Simulation summary

Crystal  Symmetry  Case  Method  Remark  Result
coesite (SiO2)  C2/c  Fe on Si's site, site 8f at 0.22 0.41 0.46, in the growth that favours it most  r2SCAN with HSE06 band edges  -  defect formation energy at the valence band maximum (q = +1) 0.93 eV
GaBa₂GeN  P2₁/m, No. 11  oxygen substituting for nitrogen (ON), under the most favorable growth conditions for the defect  r2SCAN+rVV10 with HSE06 band edges  further charges may be stable  defect formation energy at the valence band maximum (q = +1) 0.10 eV; defect formation energy at the valence band maximum (q = 0) 0.47 eV
Sb2F7  P21/m  S on F's site, site 2e at 0.34 0.25 0.62, in the growth that favours it most  r2SCAN+rVV10 with HSE06 band edges  further charges may be stable  defect formation energy at the valence band maximum (q = +2) -0.84 eV; defect formation energy at the valence band maximum (q = +1) 0.63 eV
BaGeTeO₆  P-6c2, No. 188  tellurium on the germanium site (TeGe), under the most favorable growth conditions for the defect  r2SCAN with HSE06 band edges  further charges may be stable  defect formation energy at the valence band maximum (q = +2) -4.35 eV; defect formation energy at the valence band maximum (q = +1) -1.30 eV; defect formation energy at the valence band maximum (q = 0) 1.71 eV
BaAlBO₃F₂  P-62c, No. 190  nitrogen substituting for oxygen (NO), under the most favorable growth conditions for the defect  r2SCAN with HSE06 band edges  -  defect formation energy at the valence band maximum (q = +2) -0.47 eV
InSb2S4Cl  C2/m  Mn on In's site, in the growth that favours it most  r2SCAN+rVV10 with HSE06 band edges  -  defect formation energy at the valence band maximum (q = +1) -0.08 eV; defect formation energy at the valence band maximum (q = 0) 0.56 eV
Sr2TiO(PO4)2  Cc  interstitial Ti, in the growth that favours it most  r2SCAN with HSE06 band edges  further charges may be stable  defect formation energy at the valence band maximum (q = +1) 0.19 eV
C₆H₄CsNO₃  P2₁/c, No. 14  sulfur substituting for oxygen (SO), 4e site (0.3, 0.07, 0.97), in equilibrium with the decomposition products of the host  r2SCAN+rVV10 with HSE06 band edges  -  defect formation energy at the valence band maximum (q = +1) 0.02 eV
baddeleyite (ZrO₂)  -  hafnium substituting for zirconium (HfZr), under the most favorable growth conditions for the defect  r2SCAN with HSE06 band edges  further charges may be stable  defect formation energy at the valence band maximum (q = 0) 0.01 eV
MgCu₂O₄  I4₁/a, No. 88  copper on the magnesium site (CuMg), Δμ from equilibrium with the host's decomposition products  r2SCAN with HSE06 band edges  -  defect formation energy at the valence band maximum (q = 0) 0.67 eV
BaGe₂O₅  Cmce, No. 64  lanthanum substituting for barium (LaBa), under the most favorable growth conditions for the defect  r2SCAN with HSE06 band edges  -  defect formation energy at the valence band maximum (q = +1) -2.24 eV; defect formation energy at the valence band maximum (q = 0) 1.64 eV; defect formation energy at the valence band maximum (q = -1) 6.31 eV
α-PbO2-type SnO₂  -  hafnium substituting for tin (HfSn), under the most favorable growth conditions for the defect  r2SCAN with HSE06 band edges  -  defect formation energy at the valence band maximum (q = 0) 0.23 eV
Ba2PtZrO6  Fm-3m  Pt on Zr's site, in the growth that favours it most  r2SCAN with HSE06 band edges  further charges may be stable  defect formation energy at the valence band maximum (q = +1) 1.26 eV
ordered Hg₀.₅Cd₀.₅O  C2/m, No. 12  cadmium interstitial (Cdᵢ), Δμ from equilibrium with the host's decomposition products  r2SCAN with HSE06 band edges  further charges may be stable; The perfect crystal gains by a distortion that a defect or a carrier set off in the larger supercell, so it is probably unstable at 0 K, and these numbers are for the undistorted form  defect formation energy at the valence band maximum (q = +2) 0.54 eV
VAlO₄  P-1, No. 2  vanadium on the aluminum site, Wyckoff position 2i (0.25, 0.8, 0.09), at the chemical potential limit that most favours the defect  r2SCAN with HSE06 band edges  -  defect formation energy at the valence band maximum (q = +2) -4.01 eV; defect formation energy at the valence band maximum (q = +1) -2.44 eV; defect formation energy at the valence band maximum (q = 0) 0.12 eV; defect formation energy at the valence band maximum (q = -1) 3.77 eV
Zr₆SrO₂F₂₂  P6₃mc, No. 186  chlorine substituting for oxygen (ClO), growth environment in which the defect forms most readily, lattice site 2b (1/3, 2/3, 0.35)  r2SCAN with HSE06 band edges  The perfect crystal gains by a distortion that a defect or a carrier set off in another calculation, so it is probably unstable at 0 K, and these numbers are for the undistorted form  defect formation energy at the valence band maximum (q = 0) 0.90 eV
Ti₄Ba₂O₉F₂  C2/m, No. 12  lanthanum substituting for barium (LaBa), under the most favorable growth conditions for the defect  r2SCAN with HSE06 band edges  further charges may be stable  defect formation energy at the valence band maximum (q = +1) -3.38 eV
cubic V₂HfO₇  Pa-3, No. 205  niobium substituting for hafnium (Nb_Hf), under the most favorable growth conditions for the defect  r2SCAN with HSE06 band edges  further charges may be stable  defect formation energy at the valence band maximum (q = +1) -2.99 eV; defect formation energy at the valence band maximum (q = 0) 0.42 eV
1T-ZrSe₂  P-3m1, No. 164  manganese substituting for zirconium (MnZr), under the most favorable growth conditions for the defect  r2SCAN+rVV10 with HSE06 band edges  -  defect formation energy at the valence band maximum (q = 0) 0.70 eV; defect formation energy at the valence band maximum (q = -1) 1.20 eV
HfBaN₂  P4/nmm, No. 129  vanadium substituting for hafnium, under the most favorable growth conditions for the defect  r2SCAN with HSE06 band edges  -  defect formation energy at the valence band maximum (q = +1) -0.58 eV; defect formation energy at the valence band maximum (q = 0) 0.82 eV; defect formation energy at the valence band maximum (q = -1) 3.55 eV
orthopyroxene MgGeO₃  -  antimony substituting for germanium (SbGe), 8c site (0.04, 0.73, 0.65), most favorable growth conditions for this defect  r2SCAN with HSE06 band edges  -  defect formation energy at the valence band maximum (q = +1) -1.23 eV; defect formation energy at the valence band maximum (q = 0) 2.27 eV; defect formation energy at the valence band maximum (q = -1) 6.16 eV
ScY₂N₃  P-3m1, No. 164  manganese substituting for scandium (MnSc), under the most favorable growth conditions for the defect  r2SCAN with HSE06 band edges  further charges may be stable  defect formation energy at the valence band maximum (q = +1) 0.27 eV; defect formation energy at the valence band maximum (q = 0) 1.15 eV
In₂BaO₄  P2₁/c, No. 14  indium interstitial (Inᵢ), under the most favorable growth conditions for the defect  r2SCAN with HSE06 band edges  further charges may be stable  defect formation energy at the valence band maximum (q = +3) -3.67 eV; defect formation energy at the valence band maximum (q = +1) 0.44 eV
Sr₆CaHfB₆O₁₈  R-3, No. 148  aluminum substituting for hafnium (AlHf), under the most favorable growth conditions for the defect  r2SCAN with HSE06 band edges  further charges may be stable  defect formation energy at the valence band maximum (q = 0) 0.50 eV; defect formation energy at the valence band maximum (q = -1) 2.05 eV
NASICON-type NaHf₂As₃O₁₂  -  niobium substituting for hafnium (NbHf), under the most favorable growth conditions for the defect  r2SCAN with HSE06 band edges  -  defect formation energy at the valence band maximum (q = +1) -2.73 eV; defect formation energy at the valence band maximum (q = 0) 1.25 eV; defect formation energy at the valence band maximum (q = -1) 4.88 eV; defect formation energy at the valence band maximum (q = -2) 10.00 eV; defect formation energy at the valence band maximum (q = -3) 13.94 eV
cubic SnBaO₃  Pm-3m, No. 221  barium interstitial (Baᵢ), under the most favorable growth conditions for the defect  r2SCAN with HSE06 band edges  further charges may be stable  defect formation energy at the valence band maximum (q = +2) 3.29 eV; defect formation energy at the valence band maximum (q = +1) 5.76 eV; defect formation energy at the valence band maximum (q = 0) 8.27 eV
monoclinic Ag₂CO₃  -  cadmium substituting for silver (CdAg), Δμ from equilibrium with the host's decomposition products  r2SCAN with HSE06 band edges  -  defect formation energy at the valence band maximum (q = +1) 0.41 eV
UO3  Pm-3m  Ce on U's site, in equilibrium with the phases into which the crystal would decompose  r2SCAN with HSE06 band edges  The perfect crystal gains by a distortion that a defect or a carrier set off in another calculation, so it is probably unstable at 0 K, and these numbers are for the undistorted form  defect formation energy at the valence band maximum (q = +1) 2.02 eV
α-MgSO₄  -  copper substituting for magnesium (CuMg), under the most favorable growth conditions for the defect  r2SCAN with HSE06 band edges  -  defect formation energy at the valence band maximum (q = +1) -0.74 eV; defect formation energy at the valence band maximum (q = 0) 0.30 eV
HgZnS2  P-4m2  interstitial Hg, in the growth that favours it most  r2SCAN with HSE06 band edges  further charges may be stable  defect formation energy at the valence band maximum (q = +2) -0.29 eV; defect formation energy at the valence band maximum (q = +1) 1.22 eV; defect formation energy at the valence band maximum (q = 0) 2.75 eV
WSrON₂  P1, No. 1  tungsten on the strontium site (WSr), Wyckoff position 1a at (0.74, 0.77, 0.75), chemical potentials set by the host's decomposition phases  r2SCAN with HSE06 band edges  further charges may be stable  defect formation energy at the valence band maximum (q = +2) 0.31 eV
V₂O₅  C2/m, No. 12  silicon substituting for vanadium (Si_V), Δμ from equilibrium with the host's decomposition products  r2SCAN+rVV10 with HSE06 band edges  -  defect formation energy at the valence band maximum (q = +2) 0.08 eV; defect formation energy at the valence band maximum (q = 0) 2.84 eV; defect formation energy at the valence band maximum (q = -1) 4.66 eV